HSE06@PBE predicts that BaSr2Sb2 (Cmc21) has a calculated VBM–CBM gap of 0.86 eV.
SevenNet-l3i5 (machine-learned potential) gives NiV2 (Fm-3m) an E_form of 0.46 eV per atom.